{"compound": "IrRhZnGa(110) slab", "space_group": "F-43m", "system": "4.2 Å slab", "method": "r2SCAN meta-GGA", "work function [eV]": 4.9}
{"compound": "Ta11Nb(010) slab", "space_group": "Cmmm", "system": "20.9 Å slab", "method": "r²SCAN+SOC", "work function [eV]": 4.9}
{"compound": "In2Te(001) slab", "space_group": "C2/m", "system": "12.6 Å slab", "method": "DFT (PBEsol)", "remark": "doubtful", "work function [eV]": 4.3}
{"compound": "Sc2Cu2Zn3(100) slab", "space_group": "C2/m", "system": "4.2 Å slab", "method": "DFT (PBEsol)", "work function [eV]": 3.5}
{"compound": "Ta2RuFe3", "space_group": "P63/mmc", "system": "(10-10) surface, 8.2 Å film", "method": "HSE12", "work function [eV]": 4.3}
{"compound": "Ru2Pt3(10-11) slab", "space_group": "R-3m", "system": "9.4 Å slab", "method": "v2-sregTM", "work function [eV]": 5.1}
{"compound": "Sc4ZrNi5(101) slab", "space_group": "P4/mmm", "system": "6.1 Å slab", "method": "DFT (PBEsol)", "work function [eV]": 3.8}
{"compound": "TaNbW2", "space_group": "Fm-3m", "system": "(110) surface, 11.3 Å film", "method": "MS1", "work function [eV]": 4.7}
{"compound": "TiRh6Al5(010) slab", "space_group": "Cmmm", "system": "12.6 Å slab", "method": "r2SCAN meta-GGA", "work function [eV]": 5.0}
{"compound": "Pd3Se2(100) slab", "space_group": "Cmcm", "system": "5.4 Å slab", "method": "DFT (PBEsol)", "work function [eV]": 4.9}
{"compound": "Ni2AuSn2(11-20) slab", "space_group": "P3m1", "system": "6.4 Å slab", "method": "HSE12+SOC", "work function [eV]": 4.6}
{"compound": "Cr3Fe3GeAs2(10-10) slab", "space_group": "P-62m", "system": "15.3 Å slab", "method": "DFT (PBEsol)", "work function [eV]": 4.3}
{"compound": "Ba3MgAg2", "space_group": "P4/mmm", "system": "(110) surface, 5.7 Å film", "method": "HSE06 hybrid DFT", "work function [eV]": 2.2}
{"compound": "SmRh", "space_group": "Pm-3m", "system": "(110) surface, 4.8 Å film", "method": "DFT (PBEsol)", "work function [eV]": 2.9}
{"compound": "SrRuIrGa2(100) slab", "space_group": "I-4m2", "system": "6.4 Å slab", "method": "HSE06 hybrid DFT", "work function [eV]": 3.9}
{"compound": "W3Ag2(110) slab", "space_group": "C2/m", "system": "8.4 Å slab", "method": "r2SCAN meta-GGA", "work function [eV]": 5.0}
{"compound": "Rh2NiAl3(110) slab", "space_group": "P4/mmm", "system": "8.4 Å slab", "method": "DFT (PBEsol)", "work function [eV]": 4.9}
{"compound": "Zr3Zn4In2(110) slab", "space_group": "C2/m", "system": "7.9 Å slab", "method": "mBEEF", "work function [eV]": 4.3}
{"compound": "IrRhZnSn(110) slab", "space_group": "F-43m", "system": "8.8 Å slab", "method": "HSEsol", "work function [eV]": 4.9}
{"compound": "Ir2Co4Pt(100) slab", "space_group": "Imm2", "system": "3.9 Å slab", "method": "DFT-LDA", "work function [eV]": 4.8}
{"compound": "Ni2Al2Se5", "space_group": "P-3m1", "system": "freestanding sheet, 2-layer", "method": "DFT-LDA", "remark": "not the ground state; doubtful", "work function [eV]": 4.2}
{"compound": "Hf2ZrN2", "space_group": "R3m", "system": "(11-20) surface, 6.4 Å film", "method": "vdW-DF-cx", "work function [eV]": 3.0}
{"compound": "Y6Rh5Ga(001) slab", "space_group": "Immm", "system": "21.7 Å slab", "method": "r²SCAN+rVV10", "work function [eV]": 3.4}
{"compound": "Mn4Fe2PtNi3(110) slab", "space_group": "P4mm", "system": "6.0 Å slab", "method": "r2SCAN meta-GGA", "work function [eV]": 4.5}